## niobium monocarbide [No. 225], under uniaxial tension along [110], all other stress components relaxed
r²SCAN results
remark: past the first instability in r2SCAN
d(Nb–C) of the most stretched bond at tensile strain ε = 40%: 2.649 Å
d(Nb–C) of the most stretched bond at tensile strain ε = 42.5%: 2.681 Å
d(Nb–C) of the most stretched bond at tensile strain ε = 45%: 2.711 Å